RPBE//r²SCAN+rVV10 predicts that the etch step (*N)2(*NH)GeF + H2O(g) → (*N)2GeF(OH)···*NH2 (H2O adding across the Ge-N back bond (to *NH); Ge in place of the reacting Si atom) on β-Si$_3$N$_4$(0001) with 6.0 × 10¹⁴ NH$_2$/cm² and 6.0 × 10¹⁴ NH/cm² (supercell cross-section 1.50 nm²) (remark: not checked against measurements) has an E$_{ads}$ = E(surface + reactant) − E(surface) − E(reactant) of -0.19 eV and a product energy relative to the separated reactants of 0.84 eV.
r²SCAN+rVV10 predicts that the reaction (O)2Sn(NMe2)2* + H2O → (O)2Sn(NMe2)(OH)* + HNMe2 (co-reactant's ligand exchange; following O-H* + Sn(NMe2)4 → O-Sn(NMe2)3* + HNMe2 and then O-H* + O-Sn(NMe2)3* → (O)2Sn(NMe2)2* + HNMe2; the grafted Sn is bonded to two O of the surface) on rutile SnO$_2$(110), hydroxylated with 4.7 terminal OH/nm² and 4.7 bridging OH/nm² (periodic surface cell, 1.29 nm²) (remark: not checked against measurements; sensitive to the slab's thickness; the starting fragment isn't quite the equation's) has an adsorption energy before reaction, E(adsorbed) − E(separated) of -0.88 eV, a ΔE$_{rxn}$ from the separated reactants to the separated products of -0.15 eV, an overall reaction energy at the best site found, separated reactants to separated products of -0.22 eV, a reaction energy ΔE, separated reactants → adsorbed products (before desorption) of -1.19 eV and an energy needed to release the adsorbed product into the gas phase of 1.04 eV.
HSE06-D3(BJ)//r²SCAN+rVV10 with a CCSD(T) cluster correction predicts that the reaction H(g) + Cl* → HCl(g) (abstraction by a radical) at a surface Si atom on Cl-covered Si(111) (periodic surface cell, 1.15 nm²) (remark: not checked against measurements) has an adsorption energy before reaction, E(adsorbed) − E(separated) of -0.02 eV, a ΔE$_{rxn}$ from the separated reactants to the separated products of -0.41 eV, a reaction energy ΔE, separated reactants → adsorbed products (before desorption) of -0.64 eV and an energy needed to release the adsorbed product into the gas phase of 0.24 eV.
HSE06-D3(BJ)//r²SCAN+rVV10 gives the etch step (*C)2SiH2 + H(g) → (*C)SiH3 + *C• (H• breaking the Si-C back bond, from the Si side; once the site has reacted with 1 H2) on H-terminated 4H-SiC(0001) (one H per surface Si atom) (supercell cross-section 0.98 nm²) (remark: not checked against measurements; on the hexagonally stacked one of this polytype's two terraces) an E$_{ads}$ = E(surface + reactant) − E(surface) − E(reactant) of -0.03 eV.